Within r²SCAN+rVV10, a substitutional vanadium impurity at the Cd site in B1 CdO (1 of 16 replaced) (remark: doubtful: the run may have ended in a false, metastable or unconverged electronic or spin state) is found to have a density of states within about 0.4 eV of the Fermi energy of 0.153 states/eV per atom, an electron spin polarization in an energy window around EF of 82.87 %, a M_tot per cell of 2.296 Bohr magnetons and a largest local spin magnetic moment μ_spin of 1.936 Bohr magnetons.
Within HSE12s, Ag₅Pd (space group Cmmm, no. 65) is found to have a density of states within about 0.4 eV of the Fermi energy of 0.226 states/eV per atom.
The Zn_{Mg} defect in Mg₂PdSc (space group Cmcm, no. 63) (1 of 12 replaced) was studied in DFT (r2SCAN), where its density of states within about 0.4 eV of the Fermi energy equals 0.586 states/eV per atom.
Within SOGGA, Sc3Cu2Zn (space group P-3m1) is found to have a density of states within about 0.4 eV of the Fermi energy of 0.886 states/eV per atom.